{"compound": "magnesium oxide", "system": "(110)-oriented film, about 7 Å thick, with Zn for the outermost Mg", "method": "HSE06@PBE", "calculated smallest direct gap [eV]": 2.669}
{"compound": "double perovskite Ba₂LiOsO₆", "system": "Sr substituting for Ba, 25% Sr", "method": "DFT (PBE)", "net spin magnetic moment per cell [μB]": 1.1, "maximum spin magnetic moment on a single atom [μB]": 0.225}
{"compound": "indium gallium phosphide InGa₂P₃", "space_group": "P6₃mc", "system": "neutral Ga antisite on the P site (next to 4 Ga), 36-atom cell, from the pure elements", "method": "MACE-MPA-0+D3(BJ) (machine-learned potential)", "formation enthalpy [eV]": 1.40}
{"compound": "Ga₈As₇Sb", "space_group": "Cm", "system": "Pb substituting for Ga (site 4 of 8), 1 in 24", "method": "DFT (PBEsol)", "substitution energy [eV]": 1.44}
{"compound": "Sn₂SSe", "space_group": "Pmn2₁", "method": "rVV10", "lattice parameter a [angstrom]": 4.156, "lattice constant b [angstrom]": 11.70, "lattice parameter c [angstrom]": 4.520}
{"compound": "K₂B₂ZrO₆", "space_group": "R3̄m", "method": "DFT (PBE)", "calculated energy band gap [eV]": 3.53}
{"compound": "aluminum antimonide", "system": "(110) facet, 10.8 Å film", "method": "r2SCAN meta-GGA", "electron affinity [eV]": 4.35, "expt.": "electron affinity 3.65 eV (single crystal, (110) face, photoelectric threshold minus gap)"}
{"compound": "PdNiGe", "space_group": "P4/nmm", "system": "(001) surface, 18.6 Å film", "method": "r2SCAN meta-GGA", "density of electronic states g(E) within roughly 0.2 eV on either side of the Fermi level [states/eV per atom]": 0.170}
{"compound": "Cd2MnS3", "space_group": "Imm2", "system": "(010) surface, 12.1 Å film", "method": "DFT (PBEsol)", "γ_surf [J m⁻²]": 0.43}
{"compound": "rhodium", "system": "(111)-oriented film, about 11 Å thick, with Au for the outermost Rh", "method": "WC", "density of electronic states g(E) within roughly 0.2 eV on either side of the Fermi level [states/eV per atom]": 1.063}
{"compound": "potassium lanthanum hafnium oxide KLaHf₂O₆", "space_group": "I4̄2m", "system": "(100) facet, 11.4 Å film", "method": "DFT (PBEsol)", "electron affinity [eV]": 2.17}
{"compound": "B₆N₃AsP₂", "space_group": "P31m", "system": "(101̄0) facet, 4.3 Å film", "method": "PET-OMAD-S (machine-learned potential)", "γ_surf [J m⁻²]": 0.58}
{"compound": "lead scandium tantalate", "space_group": "Amm2", "system": "Sb substituting for Pb, 1 in 6", "method": "SCAN", "remark": "doubtful: it includes the strain energy of another functional's geometry", "substitution energy [eV]": 2.22}
{"compound": "InAlCO", "space_group": "P3m1", "method": "DFT (PBEsol)", "lattice parameter a [angstrom]": 3.419, "lattice parameter c [angstrom]": 5.401}
{"compound": "Al5GaSe3S3", "system": "sheet", "method": "HSEsol", "remark": "doubtful", "ionization potential [eV]": 6.44}
{"compound": "FePt₂Ni intermetallic", "space_group": "Pmm2", "method": "DFT (PBEsol)", "density of electronic states g(E) within roughly 0.4 eV on either side of the Fermi level [states/eV per atom]": 0.908, "near-EF spin polarization [%]": -47.53, "maximum spin magnetic moment on a single atom [μB]": 2.975}